DFT results

| Formula | Symmetry | Functional | Result |
|---|---|---|---|
| Bi5AgSe8 | F-43m | r2SCAN+rVV10 | rms displacement along one axis at 298 K (Ag) 0.173 Å; rms displacement along one axis at 298 K (Bi) 0.156 Å; rms displacement along one axis at 298 K (Se) 0.159 Å |
| CsCl-type NiMn | - | r2SCAN meta-GGA | rms displacement along one axis at 298 K (Mn) 0.066 Å; rms displacement along one axis at 298 K (Ni) 0.068 Å |
| NbSnS2 | P63/mmc | r2SCAN meta-GGA | rms displacement along one axis at 298 K (Sn) 0.142 Å; rms displacement along one axis at 298 K (Nb) 0.069 Å; rms displacement along one axis at 298 K (S) 0.078 Å |
| YbRbO2 | R-3m | r2SCAN meta-GGA | rms displacement along one axis at 298 K (Rb) 0.102 Å; rms displacement along one axis at 298 K (Yb) 0.066 Å; rms displacement along one axis at 298 K (O) 0.080 Å |
| PtFeHf2Sb2 | I-42d | r2SCAN meta-GGA | rms displacement along one axis at 298 K (Hf) 0.062 Å; rms displacement along one axis at 298 K (Fe) 0.062 Å; rms displacement along one axis at 298 K (Pt) 0.062 Å; rms displacement along one axis at 298 K (Sb) 0.063 Å |
| ReTb3O7 | Amm2 | r2SCAN meta-GGA | rms displacement along one axis at 298 K (Tb) 0.069 Å; rms displacement along one axis at 298 K (Re) 0.057 Å; rms displacement along one axis at 298 K (O) 0.090 Å |
| ZnCa2As2 | Cmc21 | r2SCAN meta-GGA | rms displacement along one axis at 298 K (Ca) 0.106 Å; rms displacement along one axis at 298 K (Zn) 0.106 Å; rms displacement along one axis at 298 K (As) 0.093 Å |
| La2Se3 | P21/m | r2SCAN+rVV10 | rms displacement along one axis at 298 K (La) 0.093 Å; rms displacement along one axis at 298 K (Se) 0.099 Å |
| SnMn5O12 | C2/m | r2SCAN+U+rVV10 | rms displacement along one axis at 298 K (Mn) 0.067 Å; rms displacement along one axis at 298 K (Sn) 0.094 Å; rms displacement along one axis at 298 K (O) 0.078 Å |
| La2ZnRuO6 | R-3 | r2SCAN meta-GGA | rms displacement along one axis at 298 K (La) 0.083 Å; rms displacement along one axis at 298 K (Zn) 0.074 Å; rms displacement along one axis at 298 K (Ru) 0.060 Å; rms displacement along one axis at 298 K (O) 0.101 Å |
| Hf3Zn3N | Fd-3m | r2SCAN meta-GGA | rms displacement along one axis at 298 K (Hf) 0.063 Å; rms displacement along one axis at 298 K (Zn) 0.077 Å; rms displacement along one axis at 298 K (N) 0.067 Å |
| HfSc2MnS6 | R3 | r2SCAN meta-GGA | rms displacement along one axis at 298 K (Mn) 0.108 Å; rms displacement along one axis at 298 K (Sc) 0.090 Å; rms displacement along one axis at 298 K (Hf) 0.084 Å; rms displacement along one axis at 298 K (S) 0.091 Å |